Computed values

Within DFT (PBEsol), Cu3NbTi [I4mm] (+0.5% biaxial strain in the (001) plane) is found to have a density of states within about 0.2 eV of the Fermi level of 0.592 states/eV per atom, a spin polarisation near the Fermi level of 1.69 %, a largest spin moment on one atom of 0.178 μB, an energy relative to the unstrained cell of 0.235 meV/atom and a mean in-plane stress, positive in tension of 0.714 GPa. cobalt(II) selenide (CoSe) [P63/mmc] (at 3 GPa) was studied in PBE+SOC, where its density of states within about 0.2 eV of the Fermi level equals 0.882 states/eV per atom and its mean Fermi velocity equals 3.525 10⁵ m/s.